First-principles data

Crystal, Symmetry, Functional, Enthalpy of formation [eV/atom], experimental value
Li4CaN3H3, "Imm2, No. 44", r2SCAN, -0.64, -
SnS2, "Ibam, No. 72", r²SCAN+rVV10, -0.36, SnS2 (P-3m1): formation enthalpy = -167 kJ/mol (298 K)
Ti2Ta2Cu3, P6/mmm, PBE, -0.05, -
PbHgMo2S4, "P-3m1, No. 164", r2SCAN, -0.66, -
Li2RhAs, "F-43m, No. 216", r2SCAN, -0.59, -
Pt2HfGa, I4/mmm, r2SCAN, -0.90, -
LaAcPt2Si2, P-6m2, PBEsol, -1.08, -
LaAcO2Te, Cmmm, r2SCAN, -3.29, -
ScCuSn, P63mc, HSE06, -0.61, -
Tl2SrF4, "I4/mmm, No. 139", HSE06, -2.75, -
BaAcTe2, R-3m, r²SCAN+rVV10, -1.94, -
CsNb3SnSb4, P6/mmm, r2SCAN, -0.38, -
CaMgBiAs, "I4/mmm, No. 139", r²SCAN+rVV10, -0.82, -
K2PbSnO3, "R3m, No. 160", r2SCAN, -1.48, -
Cs2BaCl4, "I-42d, No. 122", r²SCAN+rVV10, -2.60, -
LaY2IrCl3, "P21/m, No. 11", r²SCAN+rVV10, -1.87, -
MgIrSn, "F-43m, No. 216", r2SCAN, -0.40, -
BaAlSiH, "P-3m1, No. 164", r²SCAN+D3, -0.54, -
Lu2IrPd, "Fm-3m, No. 225", r2SCAN, -1.01, -
PrW4C4, "I4/m, No. 87", r2SCAN, -0.13, -
Mo2IrB2, "P4/mbm, No. 127", r2SCAN, -0.41, -
Lu4NH4, "R-3m, No. 166", r²SCAN+rVV10, -0.95, -
Pb2(BO3)F, "Cm, No. 8", r2SCAN, -2.02, -
RaCO3, "Pmmn, No. 59", r2SCAN, -2.35, -